Simulation summary

Formula & System & Method & Remark & Result \\
\hline
interstitial B at the coincidence interface of C54 TiSi2(001) with N-terminated wurtzite AlN(000-1) & solute density one per 0.79 nm², 4:9 coincidence cell, 0.1° rotation, AlN strained by 2.5% and 1.9%, cell setting with a shortest and c longest & r²SCAN & not checked against measurements; an idealized interface, with no sites tried inside the AlN; the fracture surfaces are metastable; may not be fully relaxed; the conductor would break within itself first; includes a transfer of charge that parted faces wouldn't have & E_seg^FS, interstitial solute from bulk TiSi2 to the AlN fracture surface (negative = bound) -3.84 eV \\
interstitial C at the coincidence interface of C54 TiSi2(001) with two sheets of graphene & 1 solute per 0.59 nm² of interface area, 1:4 surface unit-cell matching, 0.1° relative rotation, graphene strains -2.8% and -3.4%, a ≤ b ≤ c axis order & r²SCAN+rVV10 & not checked against measurements; an idealized interface, with no sites tried inside the graphene; may depend strongly on the coverage; may not be fully relaxed; the fracture surfaces are metastable & free surface segregation energy, bulk TiSi2 interstitial site → TiSi2 fracture surface (negative when surface-bound) -2.38 eV \\